First-principles data

Task: estimate the DFT-HSE06 result for Ge3N4 (I-43d).
Answer: computed band gap 3.42 eV

Q: What does DFT-r2SCAN give for Ti2HgOTe2 (P4/mmm)?
A: The largest atomic moment is 0.48 μB, the magnetisation is 0.00 T, the size of the spin polarisation at Fermi level is 0.00 % and the lead of parallel spins over the best other order is -24 meV per magnetic atom.

Q: What does DFT-r2SCAN give for Al4Zn2Co (Cmcm)?
A: The density is 4.97 g/cm³, the energy above competing phases is 16 meV/atom, the cohesive energy is 3.35 eV/atom and the states at Fermi level is 0.18 per eV per atom.

Q: What does DFT-PBEsol give for V3Al2Na3O12 (Ia-3d)?
A: The formation energy is -2.54 eV/atom.